Computed values

## V2FeNi3 (P4/mmm)
LDA results
volume: 10.8 Å³ per atom

## CdPb4Se5 (No. 139)
HSE06 results
volume: 28.4 Å³ per atom

## Co2NiAl (Fm-3m)
PET-OMat-S (machine-learned potential) results
volume: 11.3 Å³ per atom

## AgAu7CuSn2 (Cm), -2.25% uniaxial strain along [100]
PET-OMat-S (machine-learned potential) results
volume: 19.2 Å³ per atom

## Pt6Ag2Zn (No. 69), under biaxial strain of +1.2% in the (001) plane
r²SCAN results
volume: 15.5 Å³ per atom

## Hg4SSeTe2 (No. 82), under biaxial strain of +1.6% in the (100) plane
PBEsol results
volume: 30.9 Å³ per atom

## Sr2TeSe2 (I4/mmm), at 4 GPa
rMS-RPBEl results
volume: 29.1 Å³ per atom

## KGdO2 (No. 166)
MACE-MPA-0 (machine-learned potential) results
volume: 17.0 Å³ per atom